Calculations on LaCo2Ni3 (Pmma) with r2SCAN yield a shear modulus μ of 59 GPa and a tensile modulus of 152 GPa.
With r2SCAN, we obtain for potassium thallium bismuth fluoride (K2TlBi2F10) (P21/c, #14) a shear modulus μ of 19 GPa and a tensile modulus of 48 GPa.
With r2SCAN, we obtain for PtGd3Sr6Ba3NaTe12 (P1, #1) a shear modulus μ of 15 GPa and a tensile modulus of 39 GPa.
Calculations on Sc4Mn2CH (Fd-3m, #227) with r2SCAN yield a shear modulus μ of 37 GPa and a tensile modulus of 96 GPa.